Computed values

| Compound | Symmetry | Method | Result |
|---|---|---|---|
| CaAcAsH2 | Cmcm | r²SCAN | m*h,∥c 0.13 m0; effective hole mass parallel to b 0.76 m0; m*h,a 0.78 m0 |
| NiTeO3 | Pnma | r2SCAN+U | m*h,a 1.4 m0; effective hole mass parallel to b 3.4 m0; m*h,∥c 3.5 m0 |
| trigonal Li2CeN2 | #164 | r²SCAN | effective mass of holes in the a–b plane 1.1 m0; m*h,∥c 1.1 m0 |
| rhombohedral Tl6CoCl8 | #166 | r2SCAN+U+rVV10 | effective mass of holes in the a–b plane 0.74 m0; m*h,∥c 0.76 m0 |
| monoclinic Cs3ThF7 | #8 | r²SCAN | hole effective mass at 10° from [101] 17 m0; effective hole mass parallel to b 39 m0 |
| triclinic C10H8FeN4O2 | #2 | r2SCAN+rVV10 | hole effective mass at 10° from the a axis 19 m0 |
| Ca3La2PuN6 | C2/m | r²SCAN | effective hole mass parallel to b 2.4 m0; hole effective mass at 2° from the a axis 3.0 m0; effective mass of holes at 2° to the ab-plane normal 22 m0 |
| monoclinic Cr2MoO8 | #8 | r2SCAN+U+rVV10 | effective hole mass parallel to b 8.2 m0; m*h,∥c 47 m0 |
| NiCoP2S6 | C2 | r2SCAN+rVV10 | effective hole mass parallel to b 1.5 m0; valence-band hole effective mass at an angle of 17° to the reciprocal axis a* 3.6 m0; effective mass of holes at 17° to the c-axis 8.2 m0 |
| alpha-CrPO4 | - | r2SCAN+U | m*h,∥c 2.9 m0; m*h,a 17 m0 |
| C8H6N2O5W | P-1 | r2SCAN+rVV10 | hole effective mass at 7° from the a axis 17 m0; hole effective mass at 11° from the normal to the ac plane 44 m0 |
| orthorhombic CaSn4Se5 | #71 | r2SCAN+rVV10 | effective hole mass parallel to b 0.063 m0; m*h,a 0.15 m0; m*h,∥c 0.22 m0 |